Calculations on hexagonal molybdenum phosphide with HSE06 yield a density of states within about 0.4 eV of the Fermi energy of 0.310 states/eV per atom.
Calculations on ZrTiPt2Si4 (space group C2/m) (2 + 2 superlattice) with r2SCAN+SOC yield a density of states within about 0.4 eV of the Fermi energy of 0.279 states/eV per atom.